DFT results

crystal & symmetry & functional & ρ(300 K) for 8 nm × 8 nm wire [μΩ·cm] \\
\hline
La$_2$Pd$_2$In & P4/mbm, No. 127 & PBEsol & 63.2 \\
Ba$_2$In$_7$Ge & P$\bar{4}$m2, No. 115 & PBEsol & 43.2 \\
MoPt2Si3 & Pmc21 & PBEsol & 29.6 \\
Sc$_5$P$_4$Se & I4/m, No. 87 & PBEsol & 28.8 \\
V3B2 & P4/mbm & PBEsol & 19.0 \\
LiEr6S8 & Fm-3m & PBEsol & 33.3 \\
NaCl-type HfC & - & PBEsol & 37.7 \\
Ti$_3$Nb$_2$Mo & P2$_1$/m, No. 11 & PBEsol & 57.2 \\
Y$_2$BC$_2$ & I4/mmm, No. 139 & PBEsol & 21.2 \\
ScZr$_4$N$_5$ & I4/m, No. 87 & PBEsol & 16.9 \\
Ti$_2$InN MAX phase & - & PBEsol & 50.9 \\
Ca2PdGe3 & P6/mmm & PBEsol & 37.7 \\
C15 YAl$_2$ & - & PBEsol & 57.8 \\
Sc2ZrN2 & Immm & PBEsol & 24.2 \\
BaRh$_5$As$_3$ & Cmcm, No. 63 & PBEsol & 102.5 \\
ZrNb$_3$C$_4$ & R$\bar{3}$m, No. 166 & PBEsol & 39.7 \\